transition-state theory on rev-vdW-DF2//r²SCAN+rVV10 predicts that the etch step (*Si)3Si• + CH3F(g) → (*Si)3SiF + CH3(g) (the dangling bond taking F from CH3F) on Si(111) surface with each topmost Si atom bonded to one H atom (1.15 nm² supercell) (remark: r2SCAN+rVV10 missed its lab check on barriers; semilocal DFT tends to lower or remove radicals' barriers) has a log10 of the rate of crossing the barrier in s⁻¹ (from the gas at 1 Torr, per free site, 25 °C) of -3.1, a log10 of the rate of crossing the barrier in s⁻¹ (from the gas at 1 Torr, per free site, 250 °C) of 0.2, a log10 of the rate of crossing the barrier in s⁻¹ (from the gas at 1 Torr, per free site, 600 °C) of 2.2 and a log10 of the rate constant of crossing the barrier in s⁻¹ (from the adsorbed state, 25 °C) of 4.0.